Simulation summary

Calculations on a Te dopant on an As site in zinc-blende indium monoarsenide (charge state +1) with GGA-PBEsol yield a d_Te–In (4 nearest In) of 2.88 angstrom.